HSE06 predicts that Heusler YAu2In in Fm-3m (r2SCAN structure) has a ballistic conductance per area (across the (001) plane) of 0.595 ×10¹⁵ S/m², a ballistic conductance per area (across the (110) plane) of 0.593 ×10¹⁵ S/m² and a ballistic conductance per area (across the (111) plane) of 0.633 ×10¹⁵ S/m².
PBEsol gives orthorhombic IrMo2B2 in Pnnm, no. 58 (crystal structure from r2SCAN, cell edges c, a, b in order of increasing length) a ballistic conductance per area (across the (111) plane) of 0.473 ×10¹⁵ S/m².
PBEsol predicts that tetragonal Nb5Ba2O9 in P4/mmm, no. 123 (at the r2SCAN equilibrium geometry) has a ballistic conductance per area (across the (001) plane) of 0.0884 ×10¹⁵ S/m², a ballistic conductance per area (across the (100) plane) of 0.333 ×10¹⁵ S/m², a ballistic conductance per area (across the (110) plane) of 0.307 ×10¹⁵ S/m², a ballistic conductance per area (across the (101) plane) of 0.316 ×10¹⁵ S/m² and a ballistic conductance per area (across the (111) plane) of 0.301 ×10¹⁵ S/m².
RPBE predicts that Li2AuGa in F-43m (remark: not checked against measurements) has a ballistic conductance per area (across the (001) plane) of 0.803 ×10¹⁵ S/m², a ballistic conductance per area (across the (110) plane) of 0.780 ×10¹⁵ S/m², a ballistic conductance per area (across the (111) plane) of 0.796 ×10¹⁵ S/m² and a ballistic conductance per area (mean over all planes) of 0.792 ×10¹⁵ S/m².
PBEsol predicts that CsCl-type InPd (at the r2SCAN equilibrium geometry) has a ballistic conductance per area (across the (001) plane) of 0.849 ×10¹⁵ S/m², a ballistic conductance per area (across the (110) plane) of 0.834 ×10¹⁵ S/m² and a ballistic conductance per area (across the (111) plane) of 0.860 ×10¹⁵ S/m².
LAK gives orthorhombic PtMo in Pmma, no. 51 (remark: not checked against measurements) a ballistic conductance per area (across the (001) plane) of 0.402 ×10¹⁵ S/m², a ballistic conductance per area (across the (100) plane) of 0.693 ×10¹⁵ S/m², a ballistic conductance per area (across the (010) plane) of 0.802 ×10¹⁵ S/m², a ballistic conductance per area (across the (110) plane) of 0.847 ×10¹⁵ S/m², a ballistic conductance per area (across the (101) plane) of 0.606 ×10¹⁵ S/m² and a ballistic conductance per area (across the (011) plane) of 0.756 ×10¹⁵ S/m².
HSE06 predicts that orthorhombic CuNi2Ti in Pmmn, no. 59 (geometry optimized at the r²SCAN level, axis convention a < c < b) has a ballistic conductance per area (across the (001) plane) of 0.423 ×10¹⁵ S/m², a ballistic conductance per area (across the (100) plane) of 0.746 ×10¹⁵ S/m², a ballistic conductance per area (across the (010) plane) of 0.754 ×10¹⁵ S/m², a ballistic conductance per area (across the (110) plane) of 0.703 ×10¹⁵ S/m², a ballistic conductance per area (across the (101) plane) of 0.603 ×10¹⁵ S/m² and a ballistic conductance per area (across the (011) plane) of 0.560 ×10¹⁵ S/m².
PBEsol predicts that hexagonal PbCuLa in P63/mmc, no. 194 (at the r2SCAN equilibrium geometry) has a ballistic conductance per area (across the (0001) plane) of 0.105 ×10¹⁵ S/m², a ballistic conductance per area (across the (10-10) plane) of 0.164 ×10¹⁵ S/m², a ballistic conductance per area (across the (11-20) plane) of 0.169 ×10¹⁵ S/m² and a ballistic conductance per area (across the (10-11) plane) of 0.162 ×10¹⁵ S/m².
HSE06 predicts that ZrMoP in P-62m (r2SCAN structure) has a ballistic conductance per area (across the (0001) plane) of 0.366 ×10¹⁵ S/m², a ballistic conductance per area (across the (10-10) plane) of 0.215 ×10¹⁵ S/m², a ballistic conductance per area (across the (11-20) plane) of 0.217 ×10¹⁵ S/m² and a ballistic conductance per area (across the (10-11) plane) of 0.339 ×10¹⁵ S/m².
PBEsol predicts that La3HfSb5 in P63/mcm (r2SCAN structure) (remark: without dispersion, so weakly bound layers or chains may lie too far apart) has a ballistic conductance per area (across the (0001) plane) of 0.281 ×10¹⁵ S/m², a ballistic conductance per area (across the (10-10) plane) of 0.113 ×10¹⁵ S/m², a ballistic conductance per area (across the (11-20) plane) of 0.115 ×10¹⁵ S/m² and a ballistic conductance per area (across the (10-11) plane) of 0.248 ×10¹⁵ S/m².
PBEsol gives Zr2CuGe4 in Cmcm (r2SCAN structure, axes c < a < b) a ballistic conductance per area (across the (111) plane) of 0.342 ×10¹⁵ S/m².
r2SCAN gives orthorhombic Pd2MgCa2 in Immm, no. 71 (remark: not checked against measurements) a ballistic conductance per area (across the (001) plane) of 0.425 ×10¹⁵ S/m², a ballistic conductance per area (across the (100) plane) of 0.533 ×10¹⁵ S/m², a ballistic conductance per area (across the (010) plane) of 0.526 ×10¹⁵ S/m², a ballistic conductance per area (across the (110) plane) of 0.551 ×10¹⁵ S/m², a ballistic conductance per area (across the (101) plane) of 0.547 ×10¹⁵ S/m² and a ballistic conductance per area (across the (011) plane) of 0.517 ×10¹⁵ S/m².
r²SCAN with spin–orbit coupling predicts that hexagonal Pd3La7 in P63mc, no. 186 (at the r2SCAN equilibrium geometry) has a ballistic conductance per area (across the (0001) plane) of 0.288 ×10¹⁵ S/m², a ballistic conductance per area (across the (10-10) plane) of 0.199 ×10¹⁵ S/m², a ballistic conductance per area (across the (11-20) plane) of 0.203 ×10¹⁵ S/m² and a ballistic conductance per area (across the (10-11) plane) of 0.260 ×10¹⁵ S/m².
HSE06 predicts that orthorhombic PtLi2H2 in Immm, no. 71 (r2SCAN-relaxed structure, a < b < c) has a ballistic conductance per area (across the (001) plane) of 0.0627 ×10¹⁵ S/m², a ballistic conductance per area (across the (100) plane) of 0.354 ×10¹⁵ S/m², a ballistic conductance per area (across the (010) plane) of 0.268 ×10¹⁵ S/m², a ballistic conductance per area (across the (110) plane) of 0.361 ×10¹⁵ S/m², a ballistic conductance per area (across the (101) plane) of 0.339 ×10¹⁵ S/m² and a ballistic conductance per area (across the (011) plane) of 0.256 ×10¹⁵ S/m².
LAK gives tetragonal Ta2Si in I4/mcm, no. 140 (at the r2SCAN equilibrium geometry) a ballistic conductance per area (across the (001) plane) of 0.522 ×10¹⁵ S/m², a ballistic conductance per area (across the (100) plane) of 0.420 ×10¹⁵ S/m², a ballistic conductance per area (across the (110) plane) of 0.429 ×10¹⁵ S/m², a ballistic conductance per area (across the (101) plane) of 0.479 ×10¹⁵ S/m² and a ballistic conductance per area (across the (111) plane) of 0.482 ×10¹⁵ S/m².
LAK predicts that tetragonal InCu2Lu2 in P4/mbm, no. 127 (at the r2SCAN equilibrium geometry) has a ballistic conductance per area (across the (001) plane) of 0.752 ×10¹⁵ S/m², a ballistic conductance per area (across the (100) plane) of 0.447 ×10¹⁵ S/m², a ballistic conductance per area (across the (110) plane) of 0.426 ×10¹⁵ S/m², a ballistic conductance per area (across the (101) plane) of 0.750 ×10¹⁵ S/m² and a ballistic conductance per area (across the (111) plane) of 0.729 ×10¹⁵ S/m².
LAK gives B20 RhGe (at the r2SCAN equilibrium geometry) a ballistic conductance per area (across the (001) plane) of 0.123 ×10¹⁵ S/m², a ballistic conductance per area (across the (110) plane) of 0.119 ×10¹⁵ S/m² and a ballistic conductance per area (across the (111) plane) of 0.120 ×10¹⁵ S/m².
r2SCAN predicts that orthorhombic PtSi in Pnma (r2SCAN structure, axes b < a < c) (remark: the lattice has imaginary phonons at 295 K in one or more functionals) has a ballistic conductance per area (across the (111) plane) of 0.451 ×10¹⁵ S/m².
r2SCAN gives S-phase MgCuAl2 (remark: not checked against measurements) a ballistic conductance per area (across the (111) plane) of 0.653 ×10¹⁵ S/m² and a ballistic conductance per area (mean over all planes) of 0.618 ×10¹⁵ S/m².
r2SCAN gives L12 In3Y (remark: not checked against measurements) a ballistic conductance per area (across the (001) plane) of 0.665 ×10¹⁵ S/m², a ballistic conductance per area (across the (110) plane) of 0.664 ×10¹⁵ S/m², a ballistic conductance per area (across the (111) plane) of 0.652 ×10¹⁵ S/m² and a ballistic conductance per area (mean over all planes) of 0.665 ×10¹⁵ S/m².
r²SCAN with spin–orbit coupling predicts that orthorhombic Pb2Pd3As in Cmc21, no. 36 (r2SCAN-relaxed structure, c < b < a) has a ballistic conductance per area (across the (001) plane) of 0.302 ×10¹⁵ S/m², a ballistic conductance per area (across the (100) plane) of 0.261 ×10¹⁵ S/m², a ballistic conductance per area (across the (010) plane) of 0.294 ×10¹⁵ S/m², a ballistic conductance per area (across the (110) plane) of 0.299 ×10¹⁵ S/m², a ballistic conductance per area (across the (101) plane) of 0.293 ×10¹⁵ S/m² and a ballistic conductance per area (across the (011) plane) of 0.308 ×10¹⁵ S/m².
r2SCAN predicts that MnP-type IrSi in Pnma, no. 62 (remark: not checked against measurements; the lattice has imaginary phonons at 295 K in one or more functionals) has a ballistic conductance per area (across the (001) plane) of 0.320 ×10¹⁵ S/m², a ballistic conductance per area (across the (100) plane) of 0.192 ×10¹⁵ S/m², a ballistic conductance per area (across the (010) plane) of 0.694 ×10¹⁵ S/m², a ballistic conductance per area (across the (110) plane) of 0.606 ×10¹⁵ S/m², a ballistic conductance per area (across the (101) plane) of 0.246 ×10¹⁵ S/m² and a ballistic conductance per area (across the (011) plane) of 0.643 ×10¹⁵ S/m².
TASK predicts that tetragonal Os2LaSi2 in I4/mmm, no. 139 (remark: not checked against measurements) has a ballistic conductance per area (across the (001) plane) of 0.607 ×10¹⁵ S/m², a ballistic conductance per area (across the (100) plane) of 0.385 ×10¹⁵ S/m², a ballistic conductance per area (across the (110) plane) of 0.388 ×10¹⁵ S/m², a ballistic conductance per area (across the (101) plane) of 0.432 ×10¹⁵ S/m², a ballistic conductance per area (across the (111) plane) of 0.394 ×10¹⁵ S/m² and a ballistic conductance per area (mean over all planes) of 0.468 ×10¹⁵ S/m².
LAK gives Ir5Sn7 in I4mm (r2SCAN structure) a ballistic conductance per area (across the (001) plane) of 0.159 ×10¹⁵ S/m², a ballistic conductance per area (across the (100) plane) of 0.249 ×10¹⁵ S/m², a ballistic conductance per area (across the (110) plane) of 0.248 ×10¹⁵ S/m², a ballistic conductance per area (across the (101) plane) of 0.201 ×10¹⁵ S/m² and a ballistic conductance per area (across the (111) plane) of 0.216 ×10¹⁵ S/m².
PBEsol predicts that orthorhombic ZnPdY in Pnma, no. 62 (r2SCAN-relaxed structure, b < a < c) has a ballistic conductance per area (across the (111) plane) of 0.563 ×10¹⁵ S/m².
PBEsol gives orthorhombic PdY in Cmcm, no. 63 (remark: not checked against measurements) a ballistic conductance per area (across the (111) plane) of 0.681 ×10¹⁵ S/m² and a ballistic conductance per area (mean over all planes) of 0.614 ×10¹⁵ S/m².
PBEsol gives AuTe2I in Pmma (r2SCAN structure, axes b < c < a) (remark: without dispersion, so weakly bound layers or chains may lie too far apart; its Fermi surface is small, so slight doping could change this greatly) a ballistic conductance per area (across the (001) plane) of 0.0372 ×10¹⁵ S/m², a ballistic conductance per area (across the (100) plane) of 0.0242 ×10¹⁵ S/m², a ballistic conductance per area (across the (010) plane) of 0.0569 ×10¹⁵ S/m², a ballistic conductance per area (across the (110) plane) of 0.0554 ×10¹⁵ S/m², a ballistic conductance per area (across the (101) plane) of 0.0367 ×10¹⁵ S/m² and a ballistic conductance per area (across the (011) plane) of 0.0526 ×10¹⁵ S/m².
r2SCAN gives orthorhombic RuScSi (r2SCAN-relaxed structure, b < a < c) a ballistic conductance per area (across the (001) plane) of 0.543 ×10¹⁵ S/m², a ballistic conductance per area (across the (100) plane) of 0.389 ×10¹⁵ S/m², a ballistic conductance per area (across the (010) plane) of 0.668 ×10¹⁵ S/m², a ballistic conductance per area (across the (110) plane) of 0.601 ×10¹⁵ S/m², a ballistic conductance per area (across the (101) plane) of 0.483 ×10¹⁵ S/m² and a ballistic conductance per area (across the (011) plane) of 0.656 ×10¹⁵ S/m².
HSE06 predicts that Nb3Te4 in P63/m (r2SCAN structure) (remark: without dispersion, so weakly bound layers or chains may lie too far apart) has a ballistic conductance per area (across the (0001) plane) of 0.289 ×10¹⁵ S/m², a ballistic conductance per area (across the (10-10) plane) of 0.0377 ×10¹⁵ S/m², a ballistic conductance per area (across the (11-20) plane) of 0.0380 ×10¹⁵ S/m² and a ballistic conductance per area (across the (10-11) plane) of 0.269 ×10¹⁵ S/m².
r2SCAN predicts that tetragonal Cu2CaSi2 in I4/mmm, no. 139 (remark: not checked against measurements) has a ballistic conductance per area (across the (001) plane) of 0.677 ×10¹⁵ S/m², a ballistic conductance per area (across the (100) plane) of 0.562 ×10¹⁵ S/m², a ballistic conductance per area (across the (110) plane) of 0.555 ×10¹⁵ S/m², a ballistic conductance per area (across the (101) plane) of 0.591 ×10¹⁵ S/m², a ballistic conductance per area (across the (111) plane) of 0.569 ×10¹⁵ S/m² and a ballistic conductance per area (mean over all planes) of 0.610 ×10¹⁵ S/m².
r2SCAN predicts that rock-salt SnSb in Fm-3m (r2SCAN structure) (remark: without dispersion, so weakly bound layers or chains may lie too far apart) has a ballistic conductance per area (across the (001) plane) of 0.665 ×10¹⁵ S/m², a ballistic conductance per area (across the (110) plane) of 0.766 ×10¹⁵ S/m² and a ballistic conductance per area (across the (111) plane) of 0.820 ×10¹⁵ S/m².
HSE06 predicts that tetragonal Pd2LuSi2 in I4/mmm, no. 139 (remark: not checked against measurements) has a ballistic conductance per area (across the (001) plane) of 0.831 ×10¹⁵ S/m², a ballistic conductance per area (across the (100) plane) of 0.575 ×10¹⁵ S/m², a ballistic conductance per area (across the (110) plane) of 0.549 ×10¹⁵ S/m², a ballistic conductance per area (across the (101) plane) of 0.630 ×10¹⁵ S/m², a ballistic conductance per area (across the (111) plane) of 0.572 ×10¹⁵ S/m² and a ballistic conductance per area (mean over all planes) of 0.673 ×10¹⁵ S/m².